Computed values

When orthorhombic In₅AsP₂SO₂ (space group Pmm2, No. 25) is calculated with HSE06 (remark: doubtful: it includes the strain energy of another functional's geometry), the energy of mixing from In5As3SO2 and In5P3SO2 in the Pmm2 structure is 2.203 meV/atom. We ran PBEsol on tetragonal ordered Hf₁.₅Zr₀.₅Rh (space group P4/mmm, No. 123) (on the lattice of Hf3TaRh2) and found that its mean distance to the nearest neighbour is 2.805 Å and its mean distance from the Zr site to its 14 nearest neighbours is 3.138 Å. When orthorhombic ordered PbGe₀.₄Si₀.₆ (space group Imm2, No. 44) is calculated with LDA, the formation energy is 0.31 eV/atom. We ran HISS on tetragonal Cd₂AsI (space group I-42d, No. 122) (on the lattice of Cd2AsBr) and found that its theoretical band gap is 1.95 eV.